Simulation summary

B2GP-PLYP-D3(BJ)//ωB97X-D3(BJ) predicts that the gas-phase DEA channel Zr(SiCl3)Cl3 + e⁻ → ZrCl3⁻ + SiCl3 (remark: not checked against measurements; a ground state's spin is unsure; spin-contaminated) has a thermodynamic threshold (T = 0 K) of 1.28 eV.
LAK on r2SCAN geometries gives a Zn atom (bonded to 4 O; 3.97 Å from the defect) at an O vacancy holding one H (charge +1; as H on metal; the missing O was bonded to 1 Ga and 3 Zn; nearest metals Zn at 1.5 Å, Zn at 2.1 Å, Zn at 2.1 Å, Ga at 2.4 Å and Zn at 3.4 Å) in amorphous Ga-Zn oxide (Ga:Zn = 1:5) (remark: such values missed their lab check; a learned potential made the glass) a ⁶⁷Zn quadrupolar coupling constant C_Q of 11.4 MHz.
PBE0-D3(BJ) on r2SCAN+rVV10 geometries gives the reaction Si-N + H2S → Si-SH + H-N of one molecule with one Si-N bond in hydrogenated amorphous silicon carbonitride (a-SiCN:H, 39 at.% H, Si36N22C28H54 cell) (at one representative 1.73 Å Si–N bond, attacked Si coordinated by 2 N and 2 C, leaving N by 1 H and 2 Si at 121° and 123° to that bond) (remark: barely checked against measurements; the glass is a bond-switching model; probably about 0.2 eV too low, to judge by coupled cluster on molecules; the attacked bond doesn't fully break) an E(TS) − E(free molecule) − E(empty glass) of 1.41 eV and an E_act with respect to the molecule's most favorable state next to the bond of 1.84 eV.
r2SCAN meta-GGA predicts that an O atom (bonded to 3 Ga; 2.72 Å from the defect) at interstitial H (charge -1; as a hydroxyl; nearest metals Ga at 2.4 Å, Ga at 2.7 Å, In at 2.7 Å, Ga at 2.9 Å and Ga at 3.6 Å) in In-Ga-O in the amorphous phase (In:Ga at. ratio 1:5) (remark: not checked against measurements; a learned potential made the glass; metals trap two of the electrons, and in HSE06 such forms are almost never as stable as charge +1; includes a lasting rearrangement of the glass; without the cell's charged background, about 0.2 eV higher per unit of positive charge; with the core hole its sign may differ) has a ΔEB(O 1s, initial state) with respect to the pristine-film O average of 0.50 eV and an initial-state O 1s core-level shift (CLS) from the same atom's binding energy in the pristine structure of 0.39 eV.
PBE0-D3(BJ)//ωB97X-D3(BJ) gives the gas-phase dissociative electron attachment e⁻ + SiCl2(SMe2) → SiCl(SMe2)⁻ + Cl (remark: not checked against measurements; a ground state's spin is unsure) a thermodynamic threshold (T = 0 K) of 3.58 eV.
vdW-DF2 gives F2 on a TiN(111) slab whose next N layer is fully exchanged for O (coverage 1.08 per nm², reacted: split into 2 × F (on Ti), 1 F-F bond opened) (remark: not checked against measurements; an idealized termination; other products may be lower) a reactive chemisorption energy, gas-phase reference (negative = exothermic) of -9.46 eV.
LAK on r2SCAN geometries gives an In atom (bonded to 5 O at 2.11 to 2.29 Å) in amorphous In-Zn oxide (In:Zn = 1:5) (defect-free, quenched sample 2) (remark: such values missed their lab check, which had only other elements; a learned potential made the glass) a C_Q (e²qQ/h) of ¹¹⁵In of 159 MHz.
r2SCAN meta-GGA gives (Zn, Si)-codoped w-AlN with Zn on 16.7% and Si on 16.7% of cation sites ((0001) film, biaxial strain ε = +3%, one quasi-random cation arrangement in an Al32Zn8Si8N48 cell) (remark: the same calculation in r2SCAN+rVV10 missed its lab check) an in-plane optical dielectric constant (perpendicular to c) of 4.55 and an εzz^∞ (z ∥ c) of 4.65.
r2SCAN + T-matrix and Boltzmann transport gives Au incorporated on the Si sublattice (Au_Si) in beta-silicon nitride (q = -3, Au relaxed off-site, no electron–phonon scattering, defect density 1e20 cm⁻³) (remark: this method missed its lab check on dopants that give free carriers; the defect's scattering is probably a little low; this method makes the pure crystal's conductivity far too high) a mode-averaged phonon-defect scattering rate at ν = 2 THz of 420 ns⁻¹, a mode-averaged phonon-defect scattering rate at ν = 3 THz of 350 ns⁻¹, a mode-averaged phonon-defect scattering rate at ν = 4 THz of 130 ns⁻¹, a mode-averaged phonon-defect scattering rate at ν = 6 THz of 210 ns⁻¹, a mode-averaged phonon-defect scattering rate at ν = 8 THz of 240 ns⁻¹ and a mode-averaged phonon-defect scattering rate at ν = 12 THz of 220 ns⁻¹.
PBEsol ΔSCF on r2SCAN geometries gives Ge incorporated on the Al sublattice adjacent to a vacancy on the O sublattice (Ge_Al–V_O) in α-alumina (charge -1, atom: O with 3 Al at 1.78 to 1.89 Å and 1 Ge at 2.14 Å, 2.1 Å from the defect) (remark: such values missed their lab check) an O 1s core-level shift (CLS) referenced to the ideal bulk crystal of -1.42 eV.
r2SCAN+rVV10 gives a surface Ir atom (bonded to H and 9 Ir; level with the adsorbate-free surface's top heavy atom; one of 4 alike) beside reacted AsH3 (split into As (on Ir) and 3 × H (on Ir)) on clean Ir(111) (adsorbed at an areal density of 0.98/nm²) (remark: other products may be lower) an Ir-H bond distance of 1.87 Å, a shortest Ir–Ir bond length of 2.64 Å and a length of the longest iridium–iridium bond of 2.76 Å.
ωB97X-D3(BJ) gives gaseous In(EtCp)Me (name: (ethylcyclopentadienyl)(methyl)indium) a shortest centre–ligand In–C bond distance of 2.211 Å, a longest centre–ligand distance r_max(In–C) of 2.826 Å and a C-In-EtCp angle of 105 degrees.
RPBE//r2SCAN+rVV10 predicts that the etch step (*Si)SiCl3 → *SiCl + SiCl2(g) (SiCl2 leaving; once the site has reacted with 2 HCl) on (111) surface of silicon with one Cl atop every top-layer Si atom (cell area 1.15 nm²) (remark: not checked against measurements; includes the strain of a crowded layer) has a surface reaction energy before product desorption of -1.10 eV.
HSE06 on r2SCAN+rVV10 geometries predicts that the polar Pca2₁ phase of ZrO2 with 3.12 cat.% Ca and compensating vacancies on 1.56% of O sites (on a (001) polar-phase template at 0% epitaxial strain, in its own energetically favored orientation, one Zr31CaO63 quasirandom configuration) (remark: not checked against measurements) has a calculated bandgap (counting any defect levels) of 5.02 eV.
r2SCAN meta-GGA gives hexagonal barium nickel silicide (Ba2NiSi3) (No. 189) (structure optimized with r2SCAN) a ρλ along the a axis at constant λ of 75.9 ×10⁻¹⁶ Ω m², a product of bulk resistivity and electron mean free path for current along c, with constant mean free path of 13.4 ×10⁻¹⁶ Ω m² and a constant-mean-free-path ρλ (harmonic mean over the three principal axes) of 29.7 ×10⁻¹⁶ Ω m².
r2SCAN meta-GGA predicts that an In atom (bonded to 6 O; 3.61 Å from the defect) at an O vacancy holding one H (charge +1; as H on metal; the missing O was bonded to 2 In and 1 Ga; nearest metals Ga at 1.9 Å, In at 2.0 Å, In at 2.4 Å, Ga at 3.3 Å and Zn at 3.4 Å) in amorphous InGaZnO4 (cooled at 3 K/ps) (remark: such values missed their lab check, which had only other elements; a learned potential made the glass) has a C_Q (e²qQ/h) of ¹¹⁵In of 212 MHz and a η (EFG) of 0.46.